First-principles data

formula; system; functional; effective coordination number of Ti; mean bond length of Ti [Å]; effective coordination number of Zr; mean bond length of Zr [Å]; effective coordination number of O; mean bond length of O [Å]
Ti-doped antipolar orthorhombic Pbca ZrO2 with 6.25% of the cation sites occupied by Ti; in-plane cell vectors of the polar phase's (001) plane scaled by -2% biaxial strain, own orientation of lowest energy, one special quasi-random Zr30Ti2O64 cell; r²SCAN+rVV10; 6.3; 2.043; 6.8; 2.148; 3.4; 2.137